DFT results

| Crystal | Case | Theory | Remark | Bader charge on Ir in the ground state [e] | Atoms-in-molecules (AIM) charge on Ir with the core vacancy present and its charge counted [e] |
|---|---|---|---|---|---|
| Ir(111) with a quarter monolayer of O adsorbed at fcc hollows in a (2×2) pattern | surface Ir atom (bonded to H and 9 Ir; 1.2 Å below the adsorbate-free surface's top heavy atom; one of 3 alike) beside intact adsorbed GaEt3, adsorbate coverage of 0.98 per nm² | r2SCAN on r2SCAN+rVV10 geometries | at best metastable, as a reacted form is lower | -0.03 | -0.18 |